HSE06 hybrid DFT predicts that a Hg₃S₂Se(11-20) slab in P3m1, no. 156 (6.3 Å film) has an ionization potential (IP) of 5.98 eV.
GGA-PBEsol predicts that a ZrO₂(110) slab in C2/m, no. 12 (9.0 Å film) has an ionization potential (IP) of 7.09 eV.
r2SCAN meta-GGA gives the (110) surface of MgZrN2 in I41/amd (11.0 Å film) an ionization potential (IP) of 3.97 eV.
EV93 predicts that a SnGe₂(100) slab in C2/m, no. 12 (18.9 Å film, hydrogen-capped) has an ionization potential (IP) of 4.08 eV.
HISS+SOC gives a neutral Sn vacancy (next to 6 S) in a sheet of Sn4TeS7 (36-atom cell) (remark: doubtful) an ionization potential (IP) of 6.93 eV.
r2SCAN meta-GGA gives a Mg₂Cd₂HgS₅(010) slab in Cm, no. 8 (4.1 Å film) an ionization potential (IP) of 6.42 eV.
DFT-LDA gives a Ba₅SnS₆(010) slab in C2/m, no. 12 (19.9 Å film) an ionization potential (IP) of 3.35 eV.
r2SCAN+D3(BJ) gives an atomically thin sheet of P in P-3m1, no. 164 (2 layers) an ionization potential (IP) of 5.87 eV.